r2SCAN predicts that CoAg (R-3m) has a density of states within about 0.4 eV of the Fermi energy of 0.599 states/eV per atom, a spin polarisation of the electronic states near the Fermi level of -56.76 % and a highest spin magnetic moment among all atomic sites of 2.014 μB. rVV10 gives NbSnS₂Se₂ (P-3m1) a density of states within about 0.4 eV of the Fermi energy of 0.353 states/eV per atom. PBEsol gives a neutral Al vacancy (3-fold site) in Ba5Al5Si (P-6m2) (44-atom cell) (remark: doubtful) a density of states within about 0.4 eV of the Fermi energy of 0.514 states/eV per atom. r2SCAN gives a neutral Mn vacancy in ScMn4Al8 (I4/mmm) (26-atom cell) a density of states within about 0.4 eV of the Fermi energy of 0.622 states/eV per atom. PBEsol gives Pt₂AuCu (P6₃/mmc) a density of states within about 0.4 eV of the Fermi energy of 0.637 states/eV per atom. MVS gives substitutional Sn on the vanadium site (Sn_V) in V₂W₃N₅ (P-6m2) (1 of 8 replaced) (remark: doubtful: the cells may differ in a second way, such as a distortion that only some of them made, so their differences needn't come from the stated change) a density of states within about 0.4 eV of the Fermi energy of 0.391 states/eV per atom. PBEsol gives a neutral Ni vacancy (V_Ni) (next to 8 Ni and 4 Ti) in TiNi₅Cu₂ (I4/mmm) (32 atoms per supercell) a density of states within about 0.4 eV of the Fermi energy of 0.849 states/eV per atom. WC predicts that Zr substituting for Ta in TaVAl6 (P4/mmm) (1 in 4) has a density of states within about 0.4 eV of the Fermi energy of 0.277 states/eV per atom. PBEsol predicts that Sc₂S (P6₃mc) has a density of states within about 0.4 eV of the Fermi energy of 0.936 states/eV per atom. r2SCAN gives a neutral N vacancy (next to 1 Ca, 3 Y and 2 Zr) in CaY3Zr2N6 (C2/m) (36-atom cell) a density of states within about 0.4 eV of the Fermi energy of 0.172 states/eV per atom. BEEF-vdW predicts that substitutional P on the S site (P_S) in La₆SbTe₃S₂ (C2/m) (1 of 6 replaced) has a density of states within about 0.4 eV of the Fermi energy of 0.655 states/eV per atom. HSEsol gives substitutional Nb on the W site (Nb_W) (site 2 of 2) in W₂MoVSe₈ (Pmm2) (1 of 4 replaced) a density of states within about 0.4 eV of the Fermi energy of 0.284 states/eV per atom. LDA predicts that Pd substituting for Ag in α′-Ag3In (Pm-3m) (1 in 24) (remark: doubtful) has a density of states within about 0.4 eV of the Fermi energy of 0.328 states/eV per atom. HSE06 gives substitutional B on the N site (B_N) in TaMoN (P4/nmm) (1 of 8 replaced) a density of states within about 0.4 eV of the Fermi energy of 0.207 states/eV per atom. HSE06 gives neutral antisite Mo on the Rh sublattice (Mo_Rh) (next to 4 Mo and 8 Rh) in MoRh₂ (Cmcm) (36 atoms per supercell) a density of states within about 0.4 eV of the Fermi energy of 0.578 states/eV per atom. vdW-DF3-opt2 predicts that neutral antisite Ta on the Nb sublattice (Ta_Nb) (site 2 of 7) in TaNb₁₅ (Cmmm) (32 atoms per supercell) has a density of states within about 0.4 eV of the Fermi energy of 1.440 states/eV per atom. PBEsol predicts that Co₂PtCu₄ (P1) has a density of states within about 0.4 eV of the Fermi energy of 0.837 states/eV per atom, a spin polarisation of the electronic states near the Fermi level of -60.15 %, a highest spin magnetic moment among all atomic sites of 1.597 μB and a ΔE_mix vs. R3 Pt₃Cu₄ and R3 Co₃Cu₄ of -13.99 meV/atom. r2SCAN gives neutral antisite Al on the Ti sublattice (Al_Ti) (next to 3 Al, 3 Cu and 6 Ti) in Ti₂CuAl₃ (P3m1) (24 atoms per supercell) a density of states within about 0.4 eV of the Fermi energy of 0.656 states/eV per atom. BLYP gives a neutral La vacancy (V_La) in La₂RuN₃ (Immm) (30 atoms per supercell) a density of states within about 0.4 eV of the Fermi energy of 0.693 states/eV per atom. r2SCAN predicts that Zn₃Al₂Sn₃N₈ (Pm) has a density of states within about 0.4 eV of the Fermi energy of 0.101 states/eV per atom. BEEF-vdW gives NbNi₄Al (F-43m) a density of states within about 0.4 eV of the Fermi energy of 0.946 states/eV per atom. HSEsol predicts that substitutional Br on the S site (Br_S) in Sc₂InS (R-3m) (1 of 7 replaced) has a density of states within about 0.4 eV of the Fermi energy of 0.377 states/eV per atom. PBEsol gives Rh₂CoAl₃ (P4/mmm) a density of states within about 0.4 eV of the Fermi energy of 0.328 states/eV per atom, a spin polarisation of the electronic states near the Fermi level of 7.81 % and a highest spin magnetic moment among all atomic sites of 0.276 μB. WC gives substitutional Pb on the Sn site (Pb_Sn) (site 4 of 4) in Ag₉Cu₃Sn₄ (Pm) (1 of 8 replaced) (remark: doubtful) a density of states within about 0.4 eV of the Fermi energy of 0.289 states/eV per atom. HSE06 gives P substituting for Ge (next to 2 Ge and 2 Sn) in SnGe (Cm) (1 in 18) a density of states within about 0.4 eV of the Fermi energy of 0.101 states/eV per atom. HSE06 predicts that neutral antisite Au on the Pd sublattice (Au_Pd) in MgPd₂Au₅ (Pbam) (32 atoms per supercell) has a density of states within about 0.4 eV of the Fermi energy of 0.215 states/eV per atom. r2SCAN predicts that a neutral Zr interstitial in Zr4GaGeC2 (P-6m2) (32-atom cell) has a density of states within about 0.4 eV of the Fermi energy of 0.376 states/eV per atom. PBEsol gives substitutional Zr on the Mo site (Zr_Mo) in MoAl₅ (R-3c) (1 of 8 replaced) a density of states within about 0.4 eV of the Fermi energy of 0.237 states/eV per atom. OFR2 gives ZrTa₅NiGe₂ (Amm2) a density of states within about 0.4 eV of the Fermi energy of 0.468 states/eV per atom. PBEsol predicts that Sr5BiAs2 (Fmmm) has a density of states within about 0.4 eV of the Fermi energy of 0.312 states/eV per atom. HSEsol gives SrAu₂Ga₂ (P4/nmm) a density of states within about 0.4 eV of the Fermi energy of 0.383 states/eV per atom. r2SCAN+rVV10 gives Ba2SrRuO6 (R-3) (remark: not the ground state) a density of states within about 0.4 eV of the Fermi energy of 0.349 states/eV per atom, a spin polarisation of the electronic states near the Fermi level of 98.46 % and a highest spin magnetic moment among all atomic sites of 1.222 μB.